## Sr3Nb3Mo4S14F3 (space group P-6), temperature: 300
Boltzmann equation in the hybrid HSE06 results
average lattice thermal conductivity at 300 K from the Boltzmann transport equation (HSE06): 2.49 W/(m·K)
smallest principal value of the lattice thermal conductivity tensor at 300 K (HSE06): 0.18 W/(m·K)
κ<sub>lat</sub> anisotropy (most conductive over least conductive direction) at T = 300 K in HSE06: 19.7
mean phonon Γ/ω (HSE06, 300 K): 3.7 %
relative weight of the Wigner coherence term in κ<sub>lat</sub> at 300 K (BTE with the HSE06 hybrid functional): 14.20 %

## Al<sub>4</sub>CON<sub>2</sub> (space group I-42m), temperature: 300
Boltzmann equation in the hybrid HSE06 results
average lattice thermal conductivity at 300 K from the Boltzmann transport equation (HSE06): 87.09 W/(m·K)
smallest eigenvalue of κ<sub>lat</sub> (HSE06, phonon BTE, T = 300 K): 87.05 W/(m·K)
κ<sub>ph</sub> anisotropy ratio (max/min, 300 K, HSE06-BTE): 1.00
HSE06-BTE average phonon linewidth normalized by frequency at 300 K: 0.33 %